Within G0W0@ωB97X-D3(BJ)//ωB97X-D3(BJ), gaseous GeMe3(OiPr) (name: isopropoxytrimethylgermane) is found to have a binding energy of occupied level 1 (counted from the highest, with levels of like energy grouped) of 9.5 eV, a binding energy of occupied level 2 (counted from the highest, with levels of like energy grouped) of 10.4 eV, a binding energy of occupied level 3 (counted from the highest, with levels of like energy grouped) of 11.0 eV, a binding energy of occupied level 4 (counted from the highest, with levels of like energy grouped) of 12.7 eV, a binding energy of occupied level 5 (counted from the highest, with levels of like energy grouped) of 13.0 eV and a binding energy of occupied level 6 (counted from the highest, with levels of like energy grouped) of 13.7 eV. K on C's site in 4H-SiC in P63mc (4H polytype, hexagonal (h) C site, charge +1, 2 unpaired electrons) was studied in r²SCAN + T-matrix (remark: not checked against measurements; the defect's scattering is probably a little low; a charged defect's resonance can depend on the cell's size; leaves out scattering by the defect's spin or reorientation), where its lowest resonant phonon-scattering frequency (sharp or broad, from the scattering phase shifts) equals 4.0 THz. Within PBE0-D3(BJ) on r²SCAN+rVV10 geometries, the reaction Si-O + H2 → Si-H + H-O of one molecule with one Si-O bond in amorphous phase of ZrSiO4 (lowest of all such bonds tested) (remark: the same calculation in r2SCAN+rVV10 missed its lab check on reaction energies; a learned potential made the glass; the search is unsure in glasses with a metal) is found to have a reaction energy (from the free gas and the empty glass, negative if favourable) of 0.37 eV. Within r²SCAN on HSE06 geometries, the Si-O pair (SiAl–ON) in AlN (charge +1, spin 1/2, about Cs symmetry, nucleus: Al with 4 N at 1.88 to 1.91 Å, 2.99 Å from the atom with the most spin, mean of 2 alike) (remark: this charge is never the stable one) is found to have a quadrupole coupling eQVzz/h of ²⁷Al of 3.62 MHz and a net spin on the atom (in its Voronoi cell) of 0.008 electrons. A S atom occupying a Sb lattice site (SSb) in GaSb (charge state +1, free-carrier scattering neglected, defect concentration 1 × 10²⁰ cm⁻³) was studied in r²SCAN + T-matrix and Boltzmann transport (remark: this method missed its lab check on dopants that give free carriers; the defect's scattering is probably a little low), where its mean phonon-defect scattering rate from the force-constant change alone (0.5 THz) equals 0.010 ns⁻¹, its mean phonon-defect scattering rate from the force-constant change alone (1 THz) equals 0.25 ns⁻¹, its mean phonon-defect scattering rate from the force-constant change alone (1.5 THz) equals 5.4 ns⁻¹, its mean phonon-defect scattering rate from the force-constant change alone (2 THz) equals 29 ns⁻¹ and its mean phonon-defect scattering rate from the force-constant change alone (3 THz) equals 53 ns⁻¹. a near-interface O vacancy with H incorporated in an amorphous Al2O3/bixbyite In2O3(001) stack (0.0 Å from interface 2 on the amorphous Al2O3 side) was studied in TASK (remark: one site in one model; the passivant doesn't stay bonded at the defect; includes a wider rearrangement of the stack; its depth differs with its charge; the same calculation in HSE06 missed its lab check), where its transition level above valence band of bixbyite In2O3 (+3/+1) equals 1.61 eV. Within harmonic transition-state theory on optB88-vdW//rev-vdW-DF2, the reaction HCHO* → CH2* + O* on Ru(0001) precovered with 1.3 hfac per nm² (1.59 nm² cell, hfac: hexafluoroacetylacetonate) (remark: the same calculation in rev-vdW-DF2 missed its lab check on clean surfaces' barriers; any barrier to entering the layer is left out) is found to have a log10 of the reaction probability per collision from the gas (300 °C, if the layer doesn't block it) of -0.2. The reaction Si-C + CH3OH → Si-OCH3 + H-C of one molecule with one Si-C bond in amorphous SiOCN with 11 at.% H (Si40O40N18C10H14 model) (for the bond that gave the lowest TS in the search) was studied in rev-vdW-DF2 on r²SCAN+rVV10 geometries (remark: barely checked against measurements; the glass is a bond-switching model; probably about 0.2 eV too low, to judge by coupled cluster on molecules), where its activation barrier (from the molecule's lowest state beside the bond) equals 0.18 eV.